the gas-phase reaction CH3C(CH3)NCCH → CH3C(CH2)NCCH + H was studied in PBE0-D3(BJ), where its reaction enthalpy at 298 K equals 343.6 kJ/mol and its reaction entropy at 298 K and 1 bar equals 109 J/(mol K).

the gas-phase reaction AlClF2 → AlClF + F was studied in ωB97M(2)//PBE0-D3(BJ) (remark: not checked against measurements), where its reaction enthalpy at 298 K equals 634.4 kJ/mol.

Within PW6B95-D3(BJ)//ωB97X-D3(BJ), the vapor-phase ligand metathesis of Hf(CH₃O)₄ with BH₃ giving HfH(CH₃O)₃ and BH₂OCH₃ (remark: not checked against measurements) is found to have a reaction enthalpy at 298 K of 1.2 kJ/mol.

Within r2SCAN-D4//PBE0-D3(BJ), the gas-phase reaction Ti(OiPr)4 → Ti(OH)(OiPr)3 + propene (remark: not checked against measurements) is found to have a reaction enthalpy at 298 K of 77.0 kJ/mol.

Within ωB97M-V//PBE0-D3(BJ), the gas-phase reaction V(tBu)4 → VH(tBu)3 + Me2C=CH2 (remark: not checked against measurements) is found to have a reaction enthalpy at 298 K of 78.4 kJ/mol, a Gibbs energy of reaction at 298 K and 1 bar of 19 kJ/mol, a Gibbs energy of reaction at 500 K and 1 bar of -20 kJ/mol and a Gibbs energy of reaction at 700 K and 1 bar of -58 kJ/mol.

Within optB88-vdW//PBE0-D3(BJ), the gas-phase reaction cyclo[CH2CH2CH2CH2CH2CH2] → cyclo[CH2CH2CH2CH2CH2CH] + H is found to have a reaction enthalpy at 298 K of 402.0 kJ/mol.

the gas-phase reaction CH2CHCHCO → CH2CHCH + CO was studied in r2SCAN-D4//PBE0-D3(BJ) (remark: not checked against measurements; a species has a lower, rearranged form), where its reaction enthalpy at 298 K equals 278.5 kJ/mol.

the gas-phase abstraction Cu(acac)2 + OH → Cu(CH3C(O)CHC(CH2)O)(acac) + H2O (acac: acetylacetonate) was studied in PBE0-D3(BJ)//ωB97X-D3(BJ) (remark: the same calculation in ωB97M-V missed its lab check on transition metals' reaction enthalpies), where its reaction enthalpy at 298 K equals -97.8 kJ/mol.